DFT results

rev-vdW-DF2 gives Ru(hfac)2(CO)2 adsorbed on Ru(0001) precovered with 0.6 hfac per nm² (1.59 nm² cell, hfac: hexafluoroacetylacetonate) (remark: an adsorbed state may be short-lived) a nearest-neighbour O_ads–Ru_surf distance of 2.04 Å, a nearest-neighbour C_ads–Ru_surf distance of 2.17 Å, a maximum Ru–C bond distance in the adsorbate of 1.87 Å, a maximum C–O bond distance in the adsorbate of 1.42 Å, a maximum Ru–O bond distance in the adsorbate of 2.19 Å and a max. C-C bond length (adsorbate) of 1.55 Å.